r²SCAN gives the (0001) surface of Na3AlF6 (R3) a specific surface energy of 0.55 J m-2.